{"compound": "a Si dangling bond (backed by two Si and one Ge) near the interface of SiO2 on Si0.75Ge0.25(110) strained to Si", "system": "0.8 Å into the Si0.75Ge0.25 from interface 2, total charge +1, reaction: Si-H → bare Si + H in a nearby bond", "method": "HISS", "remark": "one path at one site in one model; an end point may not be fully relaxed; more than one step, with one saddle converged; the same calculation in HSE06 missed its lab check", "transition-state energy relative to the neutral passivated site and a hole at the Si0.75Ge0.25 valence-band maximum [eV]": 2.52}